crystal; case; functional; remark; change in forward barrier height due to zero-point energy, for hydrogen [eV]; ΔZPE of the forward barrier for D [eV]; zero-point contribution to the barrier of the back reaction with hydrogen [eV]; zero-point energy correction to the reverse barrier for deuterium [eV]; ZPE correction to the reaction energy (H) [eV]; ΔZPE of reaction for D [eV]
an O vacancy near the interface of amorphous Al2O3 on SnO(001); 1.7 Å into the amorphous Al2O3 from interface 1, total charge 0, reaction: the O vacancy + H2 → 2 H on its cations; r2SCAN+rVV10; "one path at one site in one model; only H's modes are counted; not checked against measurements"; -0.049; -0.035; -0.107; -0.076; 0.058; 0.041
regular O atom near the interface of SiO2 on Si0.5Ge0.5(001) strained to Si; 0.3 Å into the Si0.5Ge0.5 from interface 1, total charge +1, reaction: H in a bond of the channel → H on the interface's O; DFT (r2SCAN); "one path at one site in one model; more than one step, with one saddle converged; only H's modes are counted; not checked against measurements"; -0.110; -0.078; -0.197; -0.139; 0.087; 0.062
a Si dangling bond (backed by two Si and one O) near the interface of HfSiO4 on Si(001); 0.6 Å into the Si from interface 2, the lower (001) face of Si against HfSiO4, total charge 0, reaction: Si• + H2S → Si-SH + H; DFT (r2SCAN); "one path at one site in one model; the bonds that change differ from those named; the released atom ends up bonded, not free; only H's modes are counted; not checked against measurements"; -0.143; -0.101; -0.093; -0.066; -0.049; -0.035
near-interface N vacancy in SiO₂/GaN(11̄00); 3.3 Å into the GaN from interface 1, total charge +1, reaction: the N vacancy + H2 → 2 H on its cations; DFT (r2SCAN); "one path at one site in one model; only H's modes are counted, with one too many at the saddle; not checked against measurements"; -0.055; -0.039; 0.000; 0.000; -0.055; -0.039
Si-backed O dangling bond (one Si neighbour) near the SiO₂/Si(110) interface; 5.7 Å into the amorphous SiO2 from interface 1, total charge 0, reaction: O-H + H′2 → O-H′ + HH′; DFT (r2SCAN); "one path at one site in one model; only H's modes are counted; the same calculation in HSE06 missed its lab check"; -0.047; -0.033; -0.044; -0.031; -0.003; -0.002
C DB with three Si nearest neighbours near the interface of SiO₂/4H-SiC, polar faces; 0.8 Å into the 4H-SiC from interface 2, the C face, (000-1), of 4H-SiC against SiO2, total charge -1, reaction: C-H → bare C + H in a nearby bond; DFT (r2SCAN); "one path at one site in one model; the bonds that change differ from those named; only H's modes are counted; the same calculation in HSE06 missed its lab check"; -0.141; -0.100; -0.157; -0.111; 0.015; 0.011
an O vacancy near the interface of SiO2 on Si0.75Ge0.25(001) strained to Si; 0.9 Å into the Si0.75Ge0.25 from interface 1, total charge 0, reaction: among the atoms of Si-Si + NH3, a step that breaks N-H and forms Si-H; DFT (r2SCAN); "one path at one site in one model; a more direct path may be much lower; only H's modes are counted; not checked against measurements"; -0.194; -0.137; -0.066; -0.047; -0.128; -0.090